amorphous indium zinc oxide with an atomic In:Zn ratio of 5:1, O atom (bonded to 4 In at 2.09 to 2.19 Å), quenched sample no. 2, free of defects
functional: DFT (r2SCAN)
remark: such values missed their lab check; a learned potential made the glass
nuclear quadrupole coupling constant C_Q of ¹⁷O: 1.65 MHz
electric-field-gradient (EFG) asymmetry η: 0.54

a-InGaZnO$_{4}$ at a low density of 5.24 g/cm³, O atom (bonded to 3 In and 1 Zn; 2.54 Å from the defect) at an O vacancy holding two H (charge 0; as two H on metals; the missing O was bonded to 2 In and 2 Zn; nearest metals In at 1.9 Å, In at 2.2 Å, Zn at 2.3 Å, Zn at 2.3 Å and Ga at 3.4 Å)
functional: DFT (r2SCAN)
remark: such values missed their lab check; a learned potential made the glass
nuclear quadrupole coupling constant C_Q of ¹⁷O: 1.81 MHz
electric-field-gradient (EFG) asymmetry η: 0.56

amorphous indium zinc oxide with an atomic In:Zn ratio of 1:2, O atom (bonded to 2 In and 3 Zn; 2.81 Å from the defect) at interstitial H (charge -1; as H on metal; nearest metals Zn at 1.5 Å, In at 2.2 Å, Zn at 2.5 Å, In at 2.6 Å and Zn at 2.8 Å)
functional: DFT (r2SCAN)
remark: such values missed their lab check; a learned potential made the glass; usually not the lowest form at this charge; includes a lasting rearrangement of the glass
nuclear quadrupole coupling constant C_Q of ¹⁷O: 2.65 MHz
electric-field-gradient (EFG) asymmetry η: 0.59

amorphous indium gallium zinc oxide with an atomic ratio of In:Ga:Zn = 4:2:3, O atom (bonded to 3 In and 1 Zn at 1.95 to 2.25 Å), quenched sample no. 5, free of defects
functional: HSE06 on r2SCAN geometries
remark: such values missed their lab check; a learned potential made the glass; the sign means little, as η is near 1
nuclear quadrupole coupling constant C_Q of ¹⁷O: 1.47 MHz

amorphous indium gallium oxide with an atomic In:Ga ratio of 1:1, O atom (bonded to 4 In; 2.85 Å from the defect) at interstitial H (charge +1; as a hydroxyl; nearest metals In at 2.6 Å, In at 2.7 Å, In at 2.7 Å, In at 3.0 Å and Ga at 3.0 Å)
functional: DFT (r2SCAN)
remark: such values missed their lab check; a learned potential made the glass; includes a lasting rearrangement of the glass; the sign means little, as η is near 1
nuclear quadrupole coupling constant C_Q of ¹⁷O: -2.19 MHz
electric-field-gradient (EFG) asymmetry η: 0.92

amorphous In-Zn oxide (In:Zn = 2:1), O atom (bonded to 4 In; 2.73 Å from the defect) at an O vacancy (charge 0; the missing O was bonded to 3 In; nearest metals In at 1.4 Å, In at 2.1 Å, In at 2.4 Å, In at 3.3 Å and In at 3.3 Å)
functional: DFT (r2SCAN)
remark: such values missed their lab check; a learned potential made the glass
nuclear quadrupole coupling constant C_Q of ¹⁷O: -3.38 MHz
electric-field-gradient (EFG) asymmetry η: 0.50

amorphous In$_{2}$O$_{3}$, O atom (bonded to 4 In at 2.08 to 2.32 Å), quenched sample no. 4, free of defects
functional: r2SCAN with semicore states
remark: such values missed their lab check; a learned potential made the glass
nuclear quadrupole coupling constant C_Q of ¹⁷O: -2.17 MHz

amorphous indium zinc oxide with an atomic In:Zn ratio of 1:3, O atom (bonded to 4 Zn; 2.57 Å from the defect) at an O vacancy (charge +2; the missing O was bonded to 4 Zn; nearest metals Zn at 2.4 Å, Zn at 2.5 Å, Zn at 2.5 Å, Zn at 2.6 Å and Zn at 2.8 Å)
functional: LAK on r2SCAN geometries
remark: such values missed their lab check; a learned potential made the glass; the sign means little, as η is near 1
nuclear quadrupole coupling constant C_Q of ¹⁷O: 2.30 MHz

amorphous Ga-Zn oxide (Ga:Zn = 2:1), O atom (bonded to 3 Ga; 2.64 Å from the defect) at an O vacancy (charge 0; the missing O was bonded to 3 Ga; nearest metals Ga at 1.4 Å, Ga at 1.6 Å, Ga at 2.3 Å, Ga at 3.4 Å and Zn at 3.4 Å)
functional: HSE06 on r2SCAN geometries
remark: such values missed their lab check; a learned potential made the glass
nuclear quadrupole coupling constant C_Q of ¹⁷O: 5.26 MHz

amorphous indium gallium zinc oxide with an atomic ratio of In:Ga:Zn = 1:3:6, O atom (bonded to 1 In, 1 Ga and 1 Zn; to 1 In, 1 Ga and 2 Zn without the defect; 3.54 Å from the defect) at an O vacancy (charge 0; the missing O was bonded to 4 Zn; nearest metals Zn at 1.6 Å, Zn at 1.7 Å, Zn at 1.8 Å, Zn at 1.9 Å and Zn at 2.7 Å)
functional: HSE06 on r2SCAN geometries
remark: such values missed their lab check; a learned potential made the glass
nuclear quadrupole coupling constant C_Q of ¹⁷O: 3.64 MHz

amorphous Ga2O3, O atom (bonded to 3 Ga; 2.61 Å from the defect) at interstitial H (charge +1; as a hydroxyl; nearest metals Ga at 2.4 Å, Ga at 2.4 Å, Ga at 2.7 Å, Ga at 2.7 Å and Ga at 2.7 Å)
functional: DFT (r2SCAN)
remark: such values missed their lab check; a learned potential made the glass
nuclear quadrupole coupling constant C_Q of ¹⁷O: 5.56 MHz
electric-field-gradient (EFG) asymmetry η: 0.17

amorphous indium gallium zinc oxide with an atomic ratio of In:Ga:Zn = 3:1:2, O atom (bonded to 3 In and 1 Zn; 3.88 Å from the defect) at an O vacancy holding two H (charge +2; as one H on metal and a hydroxyl; the missing O was bonded to 2 In and 1 Ga; nearest metals Ga at 1.8 Å, In at 2.2 Å, In at 2.4 Å, Ga at 3.4 Å and Zn at 3.5 Å)
functional: DFT (r2SCAN)
remark: such values missed their lab check; a learned potential made the glass
nuclear quadrupole coupling constant C_Q of ¹⁷O: -2.42 MHz
electric-field-gradient (EFG) asymmetry η: 0.45

amorphous indium gallium zinc oxide with an atomic ratio of In:Ga:Zn = 2:1:1, O atom (bonded to 3 In and 1 Ga; 3.15 Å from the defect) at an O vacancy holding one H (charge +1; as H on metal; the missing O was bonded to 2 Ga and 1 Zn; nearest metals Ga at 1.9 Å, Zn at 1.9 Å, Ga at 2.4 Å, Ga at 2.4 Å and Ga at 3.4 Å)
functional: DFT (r2SCAN)
remark: such values missed their lab check; a learned potential made the glass
nuclear quadrupole coupling constant C_Q of ¹⁷O: -2.16 MHz
electric-field-gradient (EFG) asymmetry η: 0.80

amorphous indium gallium zinc oxide with an atomic ratio of In:Ga:Zn = 1:2:1, O atom (of a hydroxyl; neighbours In at 2.21 Å (which has 6 O), In at 2.25 Å (5 O); H at 0.977 Å; 0.98 Å from the defect) at interstitial H (charge +1; as a hydroxyl; nearest metals Ga at 2.4 Å, In at 2.6 Å, In at 2.7 Å, In at 2.9 Å and In at 3.0 Å)
functional: DFT (r2SCAN)
remark: such values missed their lab check; a learned potential made the glass; the sign means little, as η is near 1
nuclear quadrupole coupling constant C_Q of ¹⁷O: 6.10 MHz
electric-field-gradient (EFG) asymmetry η: 0.84

amorphous indium gallium zinc oxide with an atomic ratio of In:Ga:Zn = 1:1:2, O atom (bonded to 2 Ga and 2 Zn; 3.40 Å from the defect) at interstitial H (charge -1; as H on metal; nearest metals Zn at 1.6 Å, Zn at 1.9 Å, Zn at 2.6 Å, Ga at 2.8 Å and Zn at 3.2 Å)
functional: LAK on r2SCAN geometries
remark: such values missed their lab check; a learned potential made the glass; usually not the lowest form at this charge
nuclear quadrupole coupling constant C_Q of ¹⁷O: -1.82 MHz

amorphous indium gallium zinc oxide with an atomic ratio of In:Ga:Zn = 1:3:2, O atom (bonded to 1 In, 1 Ga and 1 Zn; 2.94 Å from the defect) at an O vacancy holding two H (charge +2; as one H on metal and a hydroxyl; the missing O was bonded to 2 In, 1 Ga and 1 Zn; nearest metals Ga at 1.7 Å, In at 2.2 Å, Zn at 2.6 Å, In at 2.7 Å and Ga at 3.7 Å)
functional: DFT (r2SCAN)
remark: such values missed their lab check; a learned potential made the glass
nuclear quadrupole coupling constant C_Q of ¹⁷O: 4.72 MHz
electric-field-gradient (EFG) asymmetry η: 0.37